Calculated properties

When 1,3-dimethylimidazol-2-ylidene adsorbed on α-cristobalite SiO2(101) with 2.4 OSiMe3 and 2.4 OH per nm² (non-dissociative adsorption, θ = 0.61 nm⁻²) is calculated with RPBE-D3//r2SCAN+rVV10 (remark: not checked against measurements; distant slab atoms move, so it may depend on the cell's size; one of several forms of this termination), the binding energy to the surface (negative if bound) is -1.02 eV.